First-principles data

We ran r²SCAN on Si substituting for C close to the interface between SiO2 and 4H-SiC(1-100) (0.2 Å into the amorphous SiO2 from interface 1, at a site bonded to 1 O + 3 Si, Fermi level at the VBM of 4H-SiC, against Si and graphite) (remark: one site in one model; a lower electronic state wasn't relaxed; includes a wider rearrangement of the stack; not checked against measurements) and found that its defect formation energy in charge state +2 is 0.62 eV.
We ran r2SCAN+rVV10//rev-vdW-DF2 on BCl adsorbed on Mo(321) (remark: the same calculation in rev-vdW-DF2 missed its lab check; some starts fell apart, so it may be short-lived) and found that its formation energy taking BH3(g), HCl(g) and H2(g) as reference states is -3.18 eV.
We ran r²SCAN on O-site F in amorphous Ga-Zn mixed oxide ([Ga]:[Zn] = 5:1) (at an O site with original Ga–O bond lengths of 1.82, 1.84 and 1.95 Å, EF at the CBM, referenced to ½F2 and ½O2) (remark: a learned potential made the glass; not checked against measurements; one site in one model; may include the glass's own relaxation) and found that its formation energy in charge state +1 is 0.23 eV.
When N on O's site near the interface of amorphous HfO2 on amorphous In3GaZn2O8 (6.4 Å into the amorphous In3GaZn2O8 from interface 1) is calculated with TASK (remark: one site in one model; a metastable level in HSE06; the glass itself may hold the carrier; the same calculation in HSE06 missed its lab check), the thermodynamic transition level ε(0/-1) relative to the valence band maximum of amorphous In3GaZn2O8 is 0.81 eV.
We ran HSE06-D3(BJ)//r2SCAN+rVV10 on the etch step (*Si)2(*SiH)Si(NH2) + HF(g) → (*Si)2SiF(NH2) + *SiH2 (HF breaking the Si-Si dimer bond) on Si(100)-(2×1), with one H on each dimer atom (1.18 nm² cell) (remark: r2SCAN+rVV10 missed its lab check on barriers) and found that its intrinsic activation barrier (referenced to the adsorbed reactants) is 1.79 eV, its TS energy relative to isolated reactants is 1.26 eV and its backward activation energy Ea,b is 2.62 eV.
We ran harmonic transition-state theory on r2SCAN+rVV10//rev-vdW-DF2 on Ta(NH2)I2* → Ta(NH2)I* + I* on the N-terminated ε-TaN(10-11) surface (remark: the same calculation in rev-vdW-DF2 missed its lab check on barriers) and found that its log10 of the forward rate constant in s⁻¹ at 200 °C is 11.1, its log10 of the forward rate constant in s⁻¹ at 300 °C is 11.3, its log10 of the forward rate constant in s⁻¹ at 400 °C is 11.4 and its log10 kb (s⁻¹ per site, unit coverages) at 300 °C is 6.0.
When an unsupported 3-cation-layer HfO2 (210) slab cleaved from the antipolar Pbca phase (clean slab, indexed to a 10.0 × 5.2 × 5.0 Å bulk cell) is calculated with r2SCAN on r2SCAN+rVV10 geometries (remark: not checked against measurements), the relative energy of the parent bulk polymorph, referenced to bulk monoclinic P21/c is 44.1 meV per cation.
We ran HSE06-D3//r2SCAN+rVV10 on HNMe2 adsorbed on fluorinated anatase TiO2(101), with 5.2 terminal F and 5.2 bridging F per nm² (undissociated, 0.86 molecules/nm²) (remark: not checked against measurements) and found that its adsorption energy (negative if bound) is -0.75 eV.
When a Ga-for-In substitution neighboring an O interstitial (Ga_In–O_i) in bixbyite In2O3 in Ia-3 (charge 0, on the In site with 6 O at 2.13 to 2.23 Å, atom: Ga with 6 O at 1.91 to 2.24 Å, part of the defect) is calculated with HSE06 ΔSCF on r2SCAN geometries (remark: such values missed their lab check, which had only other elements), the Ga 2p BE shift referenced to the gallium-on-indium defect with charge 0 is -0.08 eV.
When a surface Al atom (bonded to 6 Ni and 3 Al, and to O of the adsorbate; 0.2 Å above the adsorbate-free surface's top heavy atom) beside intact adsorbed MoOCl4 on pristine NiAl (110) facet (adsorbed at an areal density of 1.08/nm²) is calculated with RPBE ΔSCF on r2SCAN+rVV10 geometries (remark: its lab check passed, but had no case like this; may be in another magnetic state; at best metastable, as a reacted form is lower), the XPS chemical shift of Al 2p3/2 from the substrate component is 0.32 eV.
When a 4-atom aluminum cluster supported on monolayer PtSe2 in the 1T phase (not reacted with the substrate) is calculated with r2SCAN+rVV10 (remark: this method missed its lab check; rests on an intact structure that is metastable against reacting with the surface; the flat form isn't level), the energy of the heaped or upright form less the flat-lying form is 0.03 eV.
We ran optB88-vdW//rev-vdW-DF2 on the dissociation step *CHCC(CH)CHC → *CHCCHC + *CHC on the (10-15) facet of Ru (remark: not checked against measurements) and found that its energy change of the surface reaction, each species adsorbed on its own is -0.90 eV.
When germanium-doped ZrO2, monoclinic P21/c polymorph, 25% cation-site doping (σ = 0, single SQS configuration, Zr24Ge8O64) is calculated with GGA-PBEsol (remark: not checked against measurements; the monoclinic phase is strongly distorted), the shortest pseudocubic lattice parameter is 5.026 Å, the bpc (apc ≤ bpc ≤ cpc) is 5.036 Å and the largest pseudocubic lattice parameter is 5.358 Å.
We ran LDA on (Mg, Ta)-codoped AlN in the rocksalt structure (8.33% and 4.17% of cation sites, respectively) (σ = 0, single SQS configuration, Al42Mg4Ta2N48) (remark: the same calculation in r2SCAN+rVV10 missed its lab check) and found that its energy referenced to the wurtzite polymorph is 147.9 meV per formula unit.
We ran ωB97X-D3(BJ) on gaseous NiCl(OH)⁻ (doublet, anion of: chloro(hydroxo)nickel) and found that its zero-point energy EZP is 0.353 eV.
We ran one-shot HSE06 on r2SCAN+rVV10 orbitals and geometries on a free-standing (100) film of 6 cation layers cut from polar orthorhombic (Pca21) ZrO2 (polar axis c, with 2 × (O replaced by NH) on each face per 26 Å² cell) (remark: this method missed its lab check; sensitive to the arrangement of H; the k-mesh can miss a band edge) and found that its ionisation potential from the bulk valence band maximum averaged over the two faces is 6.67 eV.
We ran r2SCAN-D4//ωB97X-D3(BJ) on the gas-phase dissociative ionization e⁻ + PMe2 → PMe⁺ + CH3 + 2 e⁻ (remark: not checked against measurements) and found that its reaction threshold energy from thermochemistry at 0 K is 11.68 eV.
When an O atom (bonded to 1 In, 1 Ga and 1 Zn; 3.40 Å from the defect) at an O vacancy (charge 0; the missing O was bonded to 2 In and 1 Zn; nearest metals In at 1.8 Å, Zn at 2.1 Å, In at 2.5 Å, Ga at 3.1 Å and Ga at 3.6 Å) in a-InGaZnO4 (low density, 5.24 g/cc) is calculated with r²SCAN (remark: such values missed their lab check; a learned potential made the glass), the ¹⁷O quadrupole coupling constant (C_Q) is -4.02 MHz and the η (EFG) is 0.73.
We ran r2SCAN+rVV10 on N2 on amorphous Al2O3 with 7.2 OH/nm² (undissociated, 0.90 molecules/nm²) (remark: not checked against measurements; one small patch, and a learned potential made the glass; the surface is metastable, as it has a lower form) and found that its adsorption energy (negative if bound) is -0.22 eV.
We ran r2SCAN+rVV10 on wurtzite GaN alloyed with Sb at 16.7% of the cation sites (single-domain, fully relaxed Ga40Sb8N48 supercell, one special quasi-random structure) (remark: not checked against measurements; the gap is narrow, which makes responses unsure) and found that its e33 is 0.19 C/m2, its e31 is -0.05 C/m2, its e15 is -0.29 C/m2 and its e31,eff of a substrate-clamped thin film is -0.11 C/m2.
We ran r2SCAN + Landauer transport on the Σ17 (223)[1-10] symmetric tilt grain boundary in fluorite NiSi2 (remark: this method missed its lab check on pure metals' clean boundaries; a lower structure may exist; may depend on the cell's size) and found that its areal resistance is 3.84 fΩ m², its mean electron reflection probability is 68.5 % and its Landauer conductance per unit cross-sectional area is 0.1786 ×10¹⁵ S/m².
When interstitial W in h-BN in P63/mmc is calculated with HSE06 (remark: a lower state may be missing; this method missed its lab check), the lower limit of the stable charge states is 0.00 e.
We ran rev-vdW-DF2 with HSE06 band edges on an interstitial Ar atom (Ar_i) in zircon (ZrSiO4) (each chemical potential set to the energy per atom of the pure element) (remark: a lower state may be missing; not checked against measurements) and found that its formation energy (EF = Eg/2) is 7.03 eV and its energetically most favorable charge state, Fermi level halfway between VBM and CBM is 0.00 e.
We ran PBE0-D3(BJ)//ωB97X-D3(BJ) on the homogeneous gas reaction RuF5 + SiCl3 → RuF4 + SiCl3F (abstraction route) (remark: the same calculation in ωB97M-V missed its lab check on transition metals' reaction enthalpies) and found that its enthalpy of reaction at 298 K is -372.9 kJ mol⁻¹.
When a single Nb adatom on one layer of pseudomorphic Nb on Ta(110) is calculated with r2SCAN+rVV10 (remark: functionals disagree on its spin; the added element's arrangement is assumed), the shortest adatom–Nb bond length at the global-minimum site is 2.52 Å, the zad − z_top(clean) at the lowest-energy site is 1.80 Å, the atoms-in-molecules (AIM) charge at the lowest-energy site is -0.11 e and the magnitude of the Hirshfeld atomic spin population N↑ − N↓ of the adatom at the minimum-energy site is 1.07 μ_B.
We ran RPBE on Hf on Co's site in hcp Co in P63/mmc and found that its local moment of the impurity atom is -0.4 μ_B and its defect-induced magnetic moment change ΔM is -4.5 μ_B.
We ran r²SCAN on a Zn atom (bonded to 4 O; 1.97 Å from the defect) at an O vacancy (charge +2; the missing O was bonded to 1 In, 1 Ga and 2 Zn; nearest metals Zn at 2.0 Å, Zn at 2.3 Å, In at 2.6 Å, Ga at 2.6 Å and In at 3.3 Å) in amorphous In-Ga-Zn-O (In:Ga:Zn = 3:1:2) (remark: not checked against measurements; a learned potential made the glass; without the cell's charged background, about 0.2 eV higher per unit of positive charge; with the core hole its sign may differ) and found that its initial-state Zn 1s core-level binding energy shift relative to the Zn average in the defect-free film is 0.25 eV and its defect-induced initial-state shift in the Zn 1s binding energy of the same atom is -0.11 eV.
When N-doped Ge (Fd-3m, 3.12 at.% substitutional N, 1.4×10²¹ cm⁻³) (neutral dopants in a periodic supercell, undoped r2SCAN lattice parameters, without SOC, CBM taken at L) is calculated with LAK on r2SCAN geometries (remark: not checked against measurements; the conduction band edge is ill-defined), the doping-induced shift of the lowest level of the split conduction band edge is -1.031 eV, the spectral weight carried by the lowest level arising from the conduction-band-edge splitting is 16 %, the change in energy on doping of the second-lowest level arising from the conduction band edge splitting is -0.101 eV, the spectral weight carried by the second-lowest level arising from the conduction-band-edge splitting is 66 %, the ΔE on doping (3rd-lowest sublevel of the split CB edge) is 0.741 eV and the spectral weight of the third-lowest level into which the conduction band edge splits is 7 %.
We ran ωB97X-D3(BJ) on gaseous ZrCl4(AsH3)⁻ (doublet, anion of: (arsine)tetrachlorozirconium) and found that its zero-point energy EZP is 0.782 eV.
When tetrakis(dimethylamido)hafnium adsorbed on a full inhibitor layer of dichlorodimethylsilane (bound by SiMe2Cl2 + H* → SiC2H6Cl* + HCl; 2.8 per nm²), less one molecule per cell, on amorphous SiO2 film surface with an areal OH density of 4.1/nm² (surface cell area 1.45 nm², p = 10 Pa) is calculated with transition-state theory on ωB97M-V//r2SCAN+rVV10 (remark: not checked against measurements; one patch of a glass that a learned potential made; the slab has a lower form; with estimated vibrations), the log10 of the equilibrium fractional coverage by the intact molecule at 250 °C, ignoring reactions is -7.4.
When a pair of neutral Mg atoms in vacuum (different orbitals for different spins, lowest state found) is calculated with scalar-relativistic r2SCAN, the number of excess majority-spin electrons at a distance of 0.1 Å is 0.00, the number of excess majority-spin electrons at a distance of 0.125 Å is 0.00, the number of excess majority-spin electrons at a distance of 0.15 Å is 0.00, the number of excess majority-spin electrons at a distance of 0.2 Å is 0.00, the number of excess majority-spin electrons at a distance of 0.25 Å is 0.00 and the number of excess majority-spin electrons at a distance of 0.3 Å is 0.00.
When Rh(CO)3 on O/Rh(111) at an O precoverage of 4.0 atoms/nm² (surface cell area 1.01 nm²) is calculated with rev-vdW-DF2 (remark: this method missed its lab check on clean surfaces; the layer rearranges into a higher form than its reference, and a lower one may exist; the search may have missed a lower arrangement of the layer), the E_form using solid Rh and CH4, H2O and H2 gases as references is 3.90 eV and the ΔΔE_ads vs. clean surface (positive = weaker binding) is 0.53 eV.